Calculated properties

Compound	Case	Functional	Remark	Result
alpha-GeTe	N_i	HSE	a charge may not be stable; a lower state may be missing; spin-orbit coupling matters here, and is left out; this method missed its lab check	ε(1-/3-) − Ev 0.44 eV; Ec − ε(1-/3-) 0.28 eV
gas-phase dissociative ionization e⁻ + GeMe3(Me-amd) → GeMe2(Me-amd)⁺ + CH3 + 2 e⁻	Me-amd: N,N'-dimethylacetamidinato	B2GP-PLYP-D3(BJ)//ωB97X-D3(BJ)	not checked against measurements	thermochemical onset at 0 K 7.60 eV